First-principles data

MgCu2SiTe3Se [Cm] was studied in PET-OMat-S (machine-learned potential), where its average volume per atom equals 26.8 Å³/atom.

Within PET-MAD-S 1.6 (machine-learned potential), Mo6IrAl [P4/mmm] is found to have a bulk modulus of 203 GPa.

Within PBEsol, TlGaAl3As5 [Imm2] is found to have a bulk modulus of 66 GPa.

Sc2Co2MnFeGe4 [C222] was studied in r2SCAN (remark: not the ground state), where its average volume per atom equals 15.4 Å³/atom.

Within PBEsol, In3Ga3P4Sb2 [P3m1] (+4.5% shear deformation between [11-20] and [1-100]) is found to have a lowest optical phonon frequency at Γ (imaginary shown as negative) of 25.34 1/cm.

Within vdW-DF-C09, LiNi [R-3m] (on the lattice of MgNi) is found to have a degree of spin polarisation around E_F of -34.11 % and a largest local magnetic moment (spin contribution) of 0.132 Bohr magnetons.

Within PET-MAD-S 1.6 (machine-learned potential), BeZn3SeTe3 [Amm2] is found to have a formation energy from the elements of -0.63 eV per atom.

Au3TaSSe3 [R3m] was studied in LDA, where its average volume per atom equals 25.7 Å³/atom.

Sc3AlO [Pm-3m] was studied in MACE-MPA-0 (machine-learned potential), where its formation energy from the elements equals -1.52 eV per atom.

aluminum phosphide [P4_2/mnm] was studied in HSEsol, where its calculated direct gap E_g,dir equals 2.502 eV. Measurements on AlP (F-43m) find a smallest direct gap of 3.62 eV.

Within r2SCAN, HfIr [P4/mmm] (remark: without LO-TO splitting) is found to have a top zone-centre optical mode of 137 1/cm.

Ta2W3N5 [P-6m2] was studied in PET-OMat-S (machine-learned potential), where its C44 equals 119.0 GPa, its Poisson's ratio (Voigt–Reuss–Hill average) equals 0.299, its polycrystalline longitudinal elastic wave velocity v_l equals 5.974 km/s, its speed of sound (shear waves, polycrystal) equals 3.199 km/s and its elastic Debye temperature θ_D equals 483.8 K.

V2Se3Te [P-6m2] (in the Mo2Se3Te lattice) was studied in rVV10, where its lowest optical phonon frequency at Γ (imaginary shown as negative) equals 12.64 1/cm.

Ti4RhCu3 [P4mm] was studied in r2SCAN, where its lowest optical phonon frequency at Γ (imaginary shown as negative) equals 61.11 1/cm.

Within PBEsol, CaZnO2 [Cmcm] is found to have an effective mass of electrons of 0.35 m_0.

Within GW (G0W0 from HSE06), BaZrAs2O8 [C2/m] (in the BaTiAs2O8 lattice) is found to have a calculated direct gap E_g,dir of 7.300 eV.